- La3Rh3Zn [Cmcm]: r2SCAN 11 component of the elastic stiffness tensor in Voigt notation 119 GPa, 12 component of the elastic stiffness tensor in Voigt notation 79.7 GPa, 13 component of the elastic stiffness tensor in Voigt notation 76.4 GPa, 22 component of the elastic stiffness tensor in Voigt notation 88.3 GPa, 23 component of the elastic stiffness tensor in Voigt notation 79.4 GPa, 33 component of the elastic stiffness tensor in Voigt notation 105 GPa
- Ca5P8 [C2/m]: r2SCAN 44 component of the elastic stiffness tensor in Voigt notation 42.7 GPa, 55 component of the elastic stiffness tensor in Voigt notation 45.9 GPa, 66 component of the elastic stiffness tensor in Voigt notation 41.7 GPa, 15 component of the elastic stiffness tensor in Voigt notation -5.5 GPa, 25 component of the elastic stiffness tensor in Voigt notation 11.3 GPa, 35 component of the elastic stiffness tensor in Voigt notation 1.1 GPa
- Rh2TiAl [I4/mmm]: r2SCAN 11 component of the elastic stiffness tensor in Voigt notation 318 GPa, 12 component of the elastic stiffness tensor in Voigt notation 157 GPa, 13 component of the elastic stiffness tensor in Voigt notation 173 GPa, 33 component of the elastic stiffness tensor in Voigt notation 294 GPa, 44 component of the elastic stiffness tensor in Voigt notation 111 GPa, 66 component of the elastic stiffness tensor in Voigt notation 155 GPa
- Sc3Fe7Ga2 [R-3m]: r2SCAN 11 component of the elastic stiffness tensor in Voigt notation 218 GPa, 12 component of the elastic stiffness tensor in Voigt notation 61.0 GPa, 13 component of the elastic stiffness tensor in Voigt notation 54.4 GPa, 33 component of the elastic stiffness tensor in Voigt notation 237 GPa, 44 component of the elastic stiffness tensor in Voigt notation 69.0 GPa, 14 component of the elastic stiffness tensor in Voigt notation 7.1 GPa
- C15 LaNi2 [Fd-3m]: r2SCAN 11 component of the elastic stiffness tensor in Voigt notation 145 GPa, 12 component of the elastic stiffness tensor in Voigt notation 92.8 GPa, 44 component of the elastic stiffness tensor in Voigt notation 33.5 GPa
- WAl2 [Cmcm]: r2SCAN 44 component of the elastic stiffness tensor in Voigt notation 138 GPa, 55 component of the elastic stiffness tensor in Voigt notation 192 GPa, 66 component of the elastic stiffness tensor in Voigt notation 122 GPa
- Mg2PdGa3 [Pmm2]: r2SCAN 44 component of the elastic stiffness tensor in Voigt notation 49.3 GPa, 55 component of the elastic stiffness tensor in Voigt notation 6.7 GPa, 66 component of the elastic stiffness tensor in Voigt notation 20.3 GPa
- CaAgZn2Ga2 [P-3m1]: r2SCAN 11 component of the elastic stiffness tensor in Voigt notation 138 GPa, 12 component of the elastic stiffness tensor in Voigt notation 53.4 GPa, 13 component of the elastic stiffness tensor in Voigt notation 31.4 GPa, 33 component of the elastic stiffness tensor in Voigt notation 85.8 GPa, 44 component of the elastic stiffness tensor in Voigt notation 27.7 GPa, 14 component of the elastic stiffness tensor in Voigt notation 7.6 GPa
- NiP2O7 [P-1]: r²SCAN+U 44 component of the elastic stiffness tensor in Voigt notation 33.1 GPa, 55 component of the elastic stiffness tensor in Voigt notation 24.5 GPa, 66 component of the elastic stiffness tensor in Voigt notation 15.6 GPa, 14 component of the elastic stiffness tensor in Voigt notation 1.0 GPa, 15 component of the elastic stiffness tensor in Voigt notation -1.4 GPa, 16 component of the elastic stiffness tensor in Voigt notation -2.9 GPa
- CsICl2 [R-3m]: r²SCAN+rVV10 11 component of the elastic stiffness tensor in Voigt notation 27.4 GPa, 12 component of the elastic stiffness tensor in Voigt notation 10.5 GPa, 13 component of the elastic stiffness tensor in Voigt notation 7.1 GPa, 33 component of the elastic stiffness tensor in Voigt notation 38.3 GPa, 44 component of the elastic stiffness tensor in Voigt notation 7.7 GPa, 14 component of the elastic stiffness tensor in Voigt notation 2.6 GPa
- V2Ni3Ge [P63/mmc]: r2SCAN 11 component of the elastic stiffness tensor in Voigt notation 340 GPa, 12 component of the elastic stiffness tensor in Voigt notation 108 GPa, 13 component of the elastic stiffness tensor in Voigt notation 132 GPa, 33 component of the elastic stiffness tensor in Voigt notation 379 GPa, 44 component of the elastic stiffness tensor in Voigt notation 87.1 GPa
- C4H14CuK2N6O8 [P21/c]: r²SCAN+rVV10 44 component of the elastic stiffness tensor in Voigt notation 14.7 GPa, 55 component of the elastic stiffness tensor in Voigt notation 11.1 GPa, 66 component of the elastic stiffness tensor in Voigt notation 6.2 GPa, 15 component of the elastic stiffness tensor in Voigt notation -0.7 GPa, 25 component of the elastic stiffness tensor in Voigt notation -0.6 GPa, 35 component of the elastic stiffness tensor in Voigt notation -4.0 GPa